crystal, system, theory, remark, result
"TiSi2(001) (Strukturbericht C54, clean surface)", "O atom (bonded to C, and to Si and Ti of the surface) of intact adsorbed acetic acid, adsorbed at an areal density of 0.64/nm²", r²SCAN ΔSCF on r²SCAN+rVV10 geometries, "not checked against measurements; the thin slab distorts; the surface is metastable, as it has a lower form", "O 1s binding energy shift relative to O bonded to C in gas-phase AcOH (work function of the adsorbate-free surface added) -2.35 eV; initial-state O 1s chemical shift referenced to C-bonded O in the free AcOH molecule, after adding the surface's pre-adsorption work function 1.25 eV; O 1s BE shift due to final-state effects, referenced to O bound to C in AcOH vapor (WF of the adsorbate-free surface added to the BE) -3.60 eV"
aqueous complexation reaction [Ti(H2O)6]3+ + NH3 = [Ti(NH3)(H2O)5]3+ + H2O, -, ωB97M-V/SMD//B3LYP-D4 with no outer waters, this method missed its lab check; the method's mean absolute error on like measurements is 8.1 log units, log₁₀ K_bind (25 °C) 4.4; standard Gibbs free energy change for the reaction at 25 °C -25.0 kJ mol⁻¹
gaseous CuI, name: copper monoiodide, ωB97M-V//ωB97X-D3(BJ), -, Cu 4s character of the excess-electron orbital in the relaxed anion 70 %; I 5p character of the excess-electron orbital in the relaxed anion 14 %; weight of the relaxed anion's excess-electron orbital outside the span of the occupied free-atom shells 11 %; rms radius of the added electron's orbital at the anion equilibrium geometry 2.4 angstrom
"Si0.75Ge0.25(001) 2×1, H-covered, strained to Si, −1.0%", "reaction Si2H6(g) + H* → SiH3* + SiH4(g) (exchange with a surface group; the molecule's Si atom gives one of its own H atoms to the leaving group, and takes the surface's) at a surface Si atom, 2.36 nm² supercell", ωB97M-V//r²SCAN+rVV10, not checked against measurements; one random arrangement of the alloy, "adsorption energy prior to reaction, negative for binding -0.50 eV; reaction energy from separated reactants to separated products -0.33 eV; energy of reaction from isolated reactants to adsorbed products, before any product desorbs -0.54 eV; energy of desorption of the gaseous product 0.21 eV"
aniline adsorbed on bare RuO2(110), "non-dissociative adsorption, θ = 0.85 nm⁻²", rev-vdW-DF2, the same calculation in r2SCAN+rVV10 missed its lab check, "E_slab+ads − E_slab − E_ads,free -2.34 eV"
"manganese-doped ZrO2, monoclinic P21/c polymorph, 6.25% cation-site substitution, 3.12% of O sites vacant as compensation", "zero external stress, random alloy modelled by one Zr30Mn2O62 SQS", HSE06 on r²SCAN+rVV10 geometries, not checked against measurements, "shift of the highest occupied level from its position in the polar Pca2_1 phase, using anion alignment -0.07 eV; conduction-band-minimum shift from the polar Pca21 phase's value, anion-aligned 0.17 eV"
hydrolytic splitting of the silicon–oxygen bond of Si(OCH2CH3)3-OCH2CH3 with water as solvent, "model with 3 extra explicit waters, reacting associatively in pure water", r²SCAN-D4/SMD//B3LYP-D4, this method missed its lab check, "effective activation Gibbs energy at 25 °C (maximum rise above the lowest preceding minimum, reactants included) 87.2 kJ mol⁻¹; log10 of the Eyring rate constant per bond (s⁻¹) in pure water at 25 °C -2.5"
a single Ru adatom on Mo(110) with W in a quarter of its top layer, -, transition-state theory on RPBE with r²SCAN+rVV10's prefactor, not checked against measurements; the added element's arrangement is assumed, single-path hopping rate in the most favorable direction at 25 °C 0.015 s⁻¹; single-path hopping rate in the most favorable direction at 100 °C 10 s⁻¹; single-path hopping rate in the most favorable direction at 250 °C 18000 s⁻¹; single-path hopping rate in the most favorable direction at 400 °C 1.1e+06 s⁻¹